surface reaction ZnF(ads) → Zn(ads) + F(ads) on Ir(111)
functional: rev-vdW-DF2
Zn-F distance in the transition state (breaking bond): 3.63 Å
magnitude of the transition state's imaginary frequency (rigid slab): 46 cm-1
net Bader charge on the adsorbate in the transition state: -0.15 e
zero-point correction to the forward barrier: 0.00 eV